Simulation summary

With DFT-LDA, we obtain for SrCaAg2Cu2Si4 [C222] (remark: doubtful: it includes the strain energy of another functional's geometry) an energy of mixing from SrAgCuSi2 and CaAgCuSi2 in the I-4m2 structure of 4.297 meV/atom.